Calculated properties

TASK on r²SCAN geometries gives rutile GeO2 (P42/mnm) with Ti on 4.17% of the Ge sites (1.5×10²¹ cm⁻³) (periodic array of neutral dopants, at the undoped r2SCAN lattice, no spin-orbit coupling) (remark: not checked against measurements) a calculated mean energy of the Ti d level in the gap (above the valence band edge) of 3.14 eV, a calculated bottom of the Ti d level in the gap (above the valence band edge) of 3.12 eV, a calculated top of the Ti d level in the gap (above the valence band edge) of 3.14 eV, a filling of the Ti d level in the gap of 0.0 % and a share on Ti of the Ti d level in the gap of 87 %.